Simulation summary

We ran r2SCAN on InGaSb2 (C222) and found that its density of states within about 0.2 eV of the Fermi energy is 0.359 states/eV per atom and its average electron speed at the Fermi level is 11.36 10⁵ m/s.
When MgZnHgO<sub>3</sub> (P2/m) (+1% uniaxial strain along [001]) is calculated with r2SCAN (remark: doubtful: two programs disagree under PBEsol), the shortest center-to-vertex distance in the Hg coordination polyhedron is 1.985 Å and the longest Hg–neighbour distance in the first coordination sphere is 1.987 Å.